DFT results

According to DFT-r2SCAN, tetragonal LaZrPd6 (P4/mmm) ([100] axis strained uniaxially by +1.5%) has a cell parameter along the c axis of 8.188 Å, a D_calc of 10.39 g/cm³, a ⟨dNN⟩ of 2.824 Å, a minimum distance from Zr to its nearest neighbors of 2.791 Å, a largest Zr–ligand distance in the first coordination shell of 2.912 Å and a ⟨ε⊥⟩ of -0.462 %.
At the DFT-r2SCAN level, TaCoSe5 (Cmcm) (on the lattice of TaCoTe5) (remark: doubtful: the cells may be in different spin or electronic states, so their differences needn't come from the stated change) shows an electronic DOS in a window of about ±0.4 eV centered on the Fermi energy of 0.284 states/eV per atom.